Simulation summary

HSE06 hybrid DFT gives S at the P position (6-fold site) in orthorhombic RbKAuP [Amm2] (1/8 substitution) a calculated widest gap near the Fermi level of 1.343 eV and a calculated gap between filled and empty levels of 0.000 eV. DFT-LDA gives a thin film exposing the (001) face of CaPtH4 (~10 Å thick, indexed on the ordered crystal's axes, outermost H replaced by Br) a density of states within about 0.2 eV of the Fermi level of 0.214 states/eV per atom. r2SCAN-L gives the rhombohedral Na5HCl4(11-20) surface [R-3m] (film thickness 7.8 Å) an electron affinity of 1.38 eV. mBEEF gives monoclinic Ga3AlBAs5 [Cm] a mean electron effective mass of 0.31 electron masses. HSE06 hybrid DFT gives a neutral Sn-on-Se antisite defect (site 3 of 3) in monoclinic Pb5SnS3Se3 [Pm] (24-site supercell) a calculated widest gap near the Fermi level of 0.476 eV and a calculated gap between filled and empty levels of 0.476 eV. r2SCAN meta-GGA gives a neutral Se-on-Zr antisite in Hf2ZrSe2Te4 [P3m1] (36-atom cell, from the pure elements) (remark: doubtful: it includes the strain energy of another functional's geometry) a formation energy of 4.50 eV. DFT (PBEsol) gives Fe at the Cu position (site 2 of 2) in orthorhombic BaCu3O4 [Cmmm] (1/12 substitution) a lattice constant a of 5.466 Å, a lattice constant b of 10.96 Å, a lattice constant c of 3.929 Å, a mean distance from the doped site to its 4 nearest neighbours of 1.833 Å and a change in volume per atom of 0.059 %. DFT (PBEsol) predicts that orthorhombic Ag2HgSiSe2Te2 [Aem2] has a formation energy of -0.14 eV per atom. r2SCAN meta-GGA gives a neutral V-on-Ru antisite in VRuAg2 [P4/nmm] (32-atom cell) a mean outward shift of the defect site's first shell of neighbours of -0.006 Å and a largest shift of a host atom of 0.053 Å. DFT (PBEsol) gives Cu substituting for Nb in Ba3SrNb2O9 [P-3m1] (1 in 4) a substitution energy of 10.77 eV. HSE06 hybrid DFT predicts that the monoclinic Hg3ZrSe2Br6(001) surface [P21/c] (film thickness 20.3 Å) has a mean distance to the nearest neighbour of 2.555 Å, a distance between the film's outermost nuclei of 18.54 Å and a shortest distance between two atoms of 2.445 Å. DFT (PBEsol) gives C at the O position (site 3 of 3) in thortveitite-type indium pyrosilicate (1/28 substitution) (remark: doubtful: the cell isn't fully relaxed) a calculated widest gap near the Fermi level of 1.088 eV and a calculated gap between filled and empty levels of 0.658 eV. MACE-MPA-0 (machine-learned potential) gives monoclinic La2PtPdAsP [Cm] a formation energy of -1.33 eV per atom. r2SCAN meta-GGA gives a neutral missing Sb atom (8-fold site) in tetragonal Zr3Pt4Sb4 [I-42m] (33-site supercell) a mean outward shift of the defect site's first shell of neighbours of 0.006 Å and a largest shift of a host atom of 0.065 Å. BEEF-vdW predicts that the tetragonal Sr2TiO3F2(100) surface [P4/nmm] (film thickness 9.4 Å) has an electron affinity of 3.02 eV. mBEEF gives the orthorhombic BeCd4Te5(100) surface [Imm2] (film thickness 8.9 Å) an electron affinity of 3.73 eV. HSE12 gives the tetragonal RuCo2Al3(110) surface [P4/mmm] (film thickness 8.2 Å) (remark: doubtful: it includes the strain energy of another functional's geometry) a surface energy of 2.56 J/m². r2SCAN+rVV10 gives tetragonal Ta8Rh2GaSn [P422] a density of states within about 0.4 eV of the Fermi level of 0.811 states/eV per atom. DFT (PBEsol) gives trigonal SrSiV2O8 [P-3] a calculated smallest direct gap of 3.014 eV. HSE06 hybrid DFT gives the orthorhombic FeCo5Ga6(001) surface [Immm] (film thickness 6.0 Å) a density of states within about 0.2 eV of the Fermi level of 0.148 states/eV per atom and a largest spin moment on one atom of 3.028 μB. r2SCAN meta-GGA predicts that Te substituting for S (next to 4 Cd) in BeCd4S5 [I-4] (1 in 15) has a lattice constant a of 8.997 Å, a lattice constant c of 5.732 Å, a mean distance from the doped site to its 4 nearest neighbours of 2.763 Å and a change in volume per atom of 2.178 %. r2SCAN meta-GGA gives tetragonal ZrTa2Nb3 [P4/mmm] a lattice constant a of 3.335 Å and a lattice constant c of 10.15 Å. As measured, undoped SnS2 (hexagonal, P-3m1) has a band gap of 2.3 eV. HSE06 hybrid DFT predicts that Si at the Sn position in 1T-tin(IV) sulfide (with 16.7% silicon) has a calculated widest gap near the Fermi level of 2.152 eV and a calculated gap between filled and empty levels of 2.152 eV. HSE06+D3(BJ) gives a sheet of Mo5S3Se7 [Cm] (1 layer) a calculated smallest direct gap of 1.977 eV and a hole mass (harmonic mean over directions) of 0.525 m_e.